α-Al$_2$O$_3$, F on the O site neighboring Mg on the Al site, charge -1, spin 1/2, about C1 symmetry, nucleus: O with 4 Al at 1.85 to 1.98 Å, 1.87 Å from the atom with the most spin by r2SCAN on HSE06 geometries (remark: this charge is never the stable one; in a test radical the isotropic part was over 25% off the all-electron value) => ¹⁷O isotropic hyperfine coupling constant -99.5 MHz, anisotropic ¹⁷O hyperfine coupling constant b (A∥ = a + 2b) -5.11 MHz
ordered Hf$_{0.5}$Zr$_{0.5}$O$_2$ (space group Pc), Al on the Zr site neighboring Ti on the Hf site, polar orthorhombic phase, Hf and Zr in alternate (001) planes, charge -2, spin 1/2, about C1 symmetry, nucleus: O with 1 Al at 1.91 Å, 1 Hf at 2.06 Å and 1 Zr at 2.18 Å, 2.79 Å from the atom with the most spin by PBEsol on HSE06 geometries => ¹⁷O isotropic hyperfine coupling constant -2.81 MHz, anisotropic ¹⁷O hyperfine coupling constant b (A∥ = a + 2b) -0.77 MHz, ¹⁷O quadrupole coupling constant -1.59 MHz, N↑ − N↓ in the atom's Voronoi cell 0.005 electrons
HfO$_2$ (space group Pca2$_1$), Zr on the Hf site neighboring the O self-interstitial, charge -1, spin 1/2, about C1 symmetry, nucleus: O with 1 O at 2.00 Å and 4 Hf at 2.07 to 2.88 Å, part of the defect and with the most spin by HSE06 (remark: this charge is never the stable one; the electron may be partly the host's own) => ¹⁷O isotropic hyperfine coupling constant -65.2 MHz, anisotropic ¹⁷O hyperfine coupling constant b (A∥ = a + 2b) -91.1 MHz, ¹⁷O quadrupole coupling constant -8.36 MHz, asymmetry parameter of the electric-field-gradient (EFG) tensor 0.21, N↑ − N↓ in the atom's Voronoi cell 0.554 electrons, PAW-sphere s spin population of the atom 0.012 electrons